{"formula": "P63/mmc MoTe2(0001) on Fm-3m HfO2(111), fit 2", "xc": "r²SCAN+rVV10 with HSE06 band edges", "hole barrier from MoTe₂ into HfO₂ [eV]": 2.77, "electron barrier from HfO₂ into MoTe₂ [eV]": -1.45}
{"formula": "Fm-3m NaBr(110) on R3m CsGeI3(11-20)", "xc": "r²SCAN+rVV10 with HSE06 band edges", "hole barrier from NaBr into CsGeI₃ [eV]": -1.76, "electron barrier from CsGeI₃ into NaBr [eV]": 2.51}
{"formula": "LiNbO₃(112̄0)/tetragonal GeO₂(100) stack", "xc": "r²SCAN+rVV10 with HSE06 band edges", "hole barrier from LiNbO₃ into GeO₂ [eV]": -0.861, "electron barrier from GeO₂ into LiNbO₃ [eV]": 0.425}
{"formula": "Fm-3m CdF2(110) on I-42d CaGeN2(001), fit 2", "xc": "r²SCAN+rVV10 with HSE06 band edges", "hole barrier from CdF₂ into CaGeN₂ [eV]": -4.43, "electron barrier from CaGeN₂ into CdF₂ [eV]": -3.21}
{"formula": "CaZrO₃(010)/Sr₂TiO₄(001) stack", "xc": "r²SCAN+rVV10 with HSE06 band edges", "hole barrier from CaZrO₃ into Sr₂TiO₄ [eV]": 0.243, "electron barrier from Sr₂TiO₄ into CaZrO₃ [eV]": 2.34}
{"formula": "BeTe(110)/Bi₁₂GeO₂₀(110) stack", "xc": "r²SCAN+rVV10 with HSE06 band edges", "hole barrier from BeTe into Bi₁₂GeO₂₀ [eV]": 1.83, "electron barrier from Bi₁₂GeO₂₀ into BeTe [eV]": 0.842}
{"formula": "CdF₂(111)/Ta₂O₅(110) stack, coincidence cell 2", "xc": "r²SCAN+rVV10 with HSE06 band edges", "hole barrier from CdF₂ into Ta₂O₅ [eV]": -2.50, "electron barrier from Ta₂O₅ into CdF₂ [eV]": -1.96}
{"formula": "KLaTe₂(101̄1)/tetragonal GeO₂(100) stack", "xc": "r²SCAN+rVV10 with HSE06 band edges", "hole barrier from KLaTe₂ into GeO₂ [eV]": 3.08, "electron barrier from GeO₂ into KLaTe₂ [eV]": 1.29}
{"formula": "Te(101̄0)/LiNbO₃(112̄0) stack", "xc": "r²SCAN+rVV10 with HSE06 band edges", "hole barrier from Te into LiNbO₃ [eV]": 3.89, "electron barrier from LiNbO₃ into Te [eV]": -0.737}
{"formula": "Fm-3m CaO(100) on Fm-3m MgO(100)", "xc": "r²SCAN+rVV10 with HSE06 band edges", "hole barrier from CaO into MgO [eV]": 0.789, "electron barrier from MgO into CaO [eV]": -0.592}
{"formula": "P42/mnm TiO2(100) on P63/mmc MoTe2(0001)", "xc": "r²SCAN+rVV10 with HSE06 band edges", "hole barrier from TiO₂ into MoTe₂ [eV]": -2.69, "electron barrier from MoTe₂ into TiO₂ [eV]": -0.525}
{"formula": "P-3m1 HfS2(0001) on P-3m1 HfSe2(0001)", "xc": "r²SCAN+rVV10 with HSE06 band edges", "hole barrier from HfS₂ into HfSe₂ [eV]": -1.09, "electron barrier from HfSe₂ into HfS₂ [eV]": -0.245}